First-principles data

Crystal & Symmetry & System & Method & Result \\
\hline
zinc-blende GeSi & F-43m & Ge 3d core level, reference: germanium, in space group 227 & r²SCAN & core-electron binding energy (CEBE) measured from the VB top 29.06 eV; chemical shift of the core level -0.30 eV; initial-state contribution to the core-level shift -0.44 eV; final-state contribution to the core-level shift 0.14 eV \\
Mg2SnSiP4 & I-4 & P 2p3/2 core level & HSE & core-electron binding energy (CEBE) measured from the VB top 127.36 eV \\
Na$_2$Si$_3$O$_7$·H$_2$O & P2$_1$/c & Na 1s XPS peak, reference: sodium, in space group 229 & r²SCAN & core-electron binding energy (CEBE) measured from the VB top 1069.68 eV; chemical shift of the core level -2.12 eV; initial-state contribution to the core-level shift -5.14 eV; final-state contribution to the core-level shift 3.02 eV \\
SrAg2V4O12 & P4/nbm & Sr 3d5/2 core level & HSE & core-electron binding energy (CEBE) measured from the VB top 129.66 eV \\
kesterite copper zinc germanium sulfide & I-4 & Zn 2p3/2 XPS peak & HSE & core-electron binding energy (CEBE) measured from the VB top 1018.71 eV \\
BiTa$_7$O$_{19}$ & P-6c2 & Bi 4f XPS peak, reference: bismuth, in space group 166 & r²SCAN & core-electron binding energy (CEBE) measured from the VB top 157.28 eV; chemical shift of the core level 0.28 eV; initial-state contribution to the core-level shift -0.96 eV; final-state contribution to the core-level shift 1.24 eV \\
ZnIn4P4S & R3m & S 2p3/2 core level & HSE & core-electron binding energy (CEBE) measured from the VB top 161.26 eV \\
CuSc5Se8 & F-43m & Sc 2p core level, reference: scandium, in space group 194 & r²SCAN & core-electron binding energy (CEBE) measured from the VB top 399.71 eV; chemical shift of the core level 1.41 eV; initial-state contribution to the core-level shift 0.47 eV; final-state contribution to the core-level shift 0.94 eV \\
ilmenite-type nickel titanate & - & Ti 2p3/2 XPS peak & HSE & core-electron binding energy (CEBE) measured from the VB top 455.08 eV \\
tetragonal lead titanate & - & Ti 2p3/2 XPS peak & HSE & core-electron binding energy (CEBE) measured from the VB top 455.91 eV \\
wolframite-type scandium tantalate & P2/c & Sc 2p3/2 XPS peak & HSE & core-electron binding energy (CEBE) measured from the VB top 398.00 eV \\
Bi4Si3O12 & I-43d & O 1s core level, reference: IrO2, in space group 136 & r²SCAN & core-electron binding energy (CEBE) measured from the VB top 528.70 eV; chemical shift of the core level -1.30 eV; initial-state contribution to the core-level shift -3.19 eV; final-state contribution to the core-level shift 1.89 eV \\
CsH$_2$PO$_2$ (cesium hypophosphite) & Pnma & P 2p3/2 XPS peak & HSE & core-electron binding energy (CEBE) measured from the VB top 129.50 eV \\
high-temperature tetragonal La$_2$NiO$_4$ & - & O 1s XPS peak, reference: IrO2, in space group 136 & r²SCAN & core-electron binding energy (CEBE) measured from the VB top 529.27 eV; chemical shift of the core level -0.73 eV; initial-state contribution to the core-level shift -1.82 eV; final-state contribution to the core-level shift 1.09 eV \\
γ-InSe & R3m & Se 3d core level, reference: 2H-NbSe2, in space group 194 & r²SCAN & core-electron binding energy (CEBE) measured from the VB top 53.82 eV; chemical shift of the core level 0.72 eV; initial-state contribution to the core-level shift 0.23 eV; final-state contribution to the core-level shift 0.49 eV \\
Zn2SiO4 & I-42d & Si 2p core level, reference: silicon, in space group 227 & r²SCAN & core-electron binding energy (CEBE) measured from the VB top 99.43 eV; chemical shift of the core level 0.64 eV; initial-state contribution to the core-level shift -1.47 eV; final-state contribution to the core-level shift 2.11 eV \\
Ru$_2$SeS$_3$ & P2$_1$ & Ru 3d5/2 XPS peak & HSE & core-electron binding energy (CEBE) measured from the VB top 277.38 eV \\
K$_2$TiO$_3$ (potassium metatitanate) & Cmcm & K 2p XPS peak, reference: potassium, in space group 229 & r²SCAN & core-electron binding energy (CEBE) measured from the VB top 291.67 eV; chemical shift of the core level -2.93 eV; initial-state contribution to the core-level shift -4.21 eV; final-state contribution to the core-level shift 1.29 eV \\
β-copper pyrovanadate & - & Cu 2p3/2 XPS peak & HSE & core-electron binding energy (CEBE) measured from the VB top 928.94 eV \\
Ba$_4$In$_2$Te$_2$S$_5$ & P4/mbm & In 3d5/2 XPS peak & HSE & core-electron binding energy (CEBE) measured from the VB top 441.15 eV \\
BaAg$_2$S$_2$ & P-3m1 & Ba 3d XPS peak, reference: barium, in space group 229 & r²SCAN & core-electron binding energy (CEBE) measured from the VB top 779.27 eV; chemical shift of the core level -1.23 eV; initial-state contribution to the core-level shift -2.51 eV; final-state contribution to the core-level shift 1.27 eV \\
InGaN$_2$ & Pmc2$_1$ & In 3d5/2 XPS peak & HSE & core-electron binding energy (CEBE) measured from the VB top 440.17 eV \\
YAl$_7$N$_8$ & Cm & Al 2p XPS peak, reference: aluminium, in space group 225 & r²SCAN & core-electron binding energy (CEBE) measured from the VB top 71.81 eV; chemical shift of the core level -0.89 eV; initial-state contribution to the core-level shift -2.64 eV; final-state contribution to the core-level shift 1.74 eV \\
Ba$_2$VO(PO$_4$)$_2$ & C2/c & P 2p3/2 XPS peak & HSE & core-electron binding energy (CEBE) measured from the VB top 130.79 eV \\